Computed values

## c-[CCCH2CH2CCCH2CH2]* + O* → c-[CCCH2CH2CCCH2CH]* + OH* on Ir(100)
rev-vdW-DF2 results
remark: this method missed its lab check
activation barrier from the separately adsorbed reactants: 1.04 eV

## reaction Rh(cod)(Cp)* + H* → Rh(cod)* + CpH* on Rh(211) precovered with 11.2 H per nm², 1.78 nm² cell, cod: 1,5-cyclooctadiene
optB88-vdW//rev-vdW-DF2 results
remark: the same calculation in rev-vdW-DF2 missed its lab check on clean surfaces' barriers; an adsorbate's ring lies on the surface, and has nearly left its metal; the barrier may be too high, as the path starts above the reactants' lowest state; the barrier may be too low, as DFT didn't follow the whole path; DFT didn't follow the whole path
activation barrier from the separately adsorbed reactants: 1.71 eV